Computed values

When an ultrathin sheet of BSb is calculated with r2SCAN, the EA is 4.22 eV.
When an ultrathin sheet of BiIn3Se2Te4 is calculated with LDA (remark: doubtful), the EA is 5.11 eV.